| Crystal | Symmetry | System | experiment | Theory | Calculated energy gap [eV] |
|---|---|---|---|---|---|
| GeH3Cl (germyl chloride) | Cmc21 | - | - | DD-RSH-CAM | 8.35 |
| rock salt mercury oxide | - | at a pressure of 12 GPa | HgO (Pnma) at ambient pressure: band gap = 2.19 eV (photoconductivity) | HSE06 | 0.00 |
| BaMg2Cd3 | P4/mmm | - | - | HSE06 | 0.00 |
| strontium dicarbide-I | - | - | - | r²SCAN | 1.91 |
| La3YBiSb3 | Amm2 | - | - | HSE06 | 0.00 |
| MnIrCoAl | P4/nmm | [001] axis strained uniaxially by +1.6% | - | HSE06 | 0.00 |
| NbWMoSe6 | Cm | at a pressure of 1 GPa | - | HSE06+D3(BJ) | 0.00 |
| Pb4GeSe2Te3 | I4mm | - | - | HSE06 | 1.08 |
| Hf2Te3OCl4 | Cm | - | - | HSEsol | 1.92 |
| Hf2ZrSnS8 | P1 | Cm order | - | rev-vdW-DF2 | 0.48 |
| CsScS2 | P63/mmc | at a pressure of 0.5 GPa | - | HSE06 | 2.67 |
| In3Ga2P3Sb2 | Imm2 | - | - | SCAN0 | 1.17 |
| Cu2MnHfS4 | I-42m | +1% (010) biaxial strain | - | HSE06 | 2.68 |
| Pb4SnSTe4 | I4/mmm | [001] axis strained uniaxially by -2.4% | - | rSCAN | 0.45 |
| CsPdO6Br | P312 | - | - | HSE06 | 3.02 |
| rutile iridium dioxide | - | - | band gap = 0 eV (rutile, metallic, no gap) | HISS | 0.00 |
| Fe3Co4Pt3 | P3m1 | - | - | LDA | 0.00 |
| C3H9ClSn | P21/m | - | - | mBJ | 6.59 |
| Fe3Pt2Co3 | P-4m2 | - | - | revTPSS | 0.00 |
| TaMnNi2 | P4/mmm | - | - | r²SCAN | 0.00 |
| SrPdCu4 | P-6m2 | - | - | N12 | 0.00 |
| YFeGa5 | P4/mmm | - | - | HSE03 | 0.00 |
| Zr8C4S | P-4m2 | - | - | r²SCAN | 0.00 |
| Pb2SnS3 | Pmmn | -1% (001) biaxial strain | - | sX-LDA | 0.83 |